Computed values

STeTi (P-3m1), -4.5% (0001) biaxial strain
functional: HSEsol
density of states within about 0.2 eV of the Fermi level: 0.374 states/eV per atom

InPd3 (P63/mmc)
functional: HSEsol+SOC
density of states within about 0.2 eV of the Fermi level: 0.304 states/eV per atom

Cr6N (P-31m), keeping the Cr6O lattice
functional: BLYP
density of states within about 0.2 eV of the Fermi level: 1.252 states/eV per atom

CGeSi2 (Pmn21)
functional: rev-vdW-DF2
density of states within about 0.2 eV of the Fermi level: 0.169 states/eV per atom

Hf3MoN (Pm-3m)
functional: MVS
density of states within about 0.2 eV of the Fermi level: 0.445 states/eV per atom

LuRu3Ta2 (P4/mmm)
functional: r²SCAN
density of states within about 0.2 eV of the Fermi level: 0.743 states/eV per atom
Drude plasma energy (mean over directions): 3.847 eV
Drude plasma energy (in the basal plane): 4.328 eV
Drude plasma energy (along c): 2.633 eV
resistivity times mean free path, ρλ (mean over directions): 13.80 10⁻¹⁶ Ω m²
resistivity times mean free path, ρλ (in the basal plane): 11.23 10⁻¹⁶ Ω m²

Al5PdTi (P4/mmm)
functional: r²SCAN
density of states within about 0.2 eV of the Fermi level: 0.467 states/eV per atom

Hf2TiZrN4 (P2/m)
functional: TM
density of states within about 0.2 eV of the Fermi level: 0.362 states/eV per atom

CdSn3Se4 (P4/mmm), +1.5% shear strain between [100] and [001]
functional: BEEF-vdW
density of states within about 0.2 eV of the Fermi level: 0.088 states/eV per atom
energy relative to the unstrained cell: 0.322 meV/atom
shear stress: 0.249 GPa

MgZr3 (P63/mmc)
functional: r2SCAN+SOC
remark: doubtful: the average over energy may be far from the value at the Fermi level itself, and can even change the other way
density of states within about 0.2 eV of the Fermi level: 1.246 states/eV per atom

AgSnSr (Imm2)
functional: HSEsol
density of states within about 0.2 eV of the Fermi level: 0.277 states/eV per atom

antiperovskite Mn4N (Pm-3m), pressure: 3 GPa
functional: AM05
remark: doubtful
density of states within about 0.2 eV of the Fermi level: 0.977 states/eV per atom
spin polarisation near the Fermi level: 59.29 %
largest spin moment on one atom: 2.923 μB
measured: Mn4N (Pm-3m) at ambient pressure: ordered moment = 3.7 μB (for Mn, 300 K, corner Mn site, neutron diffraction)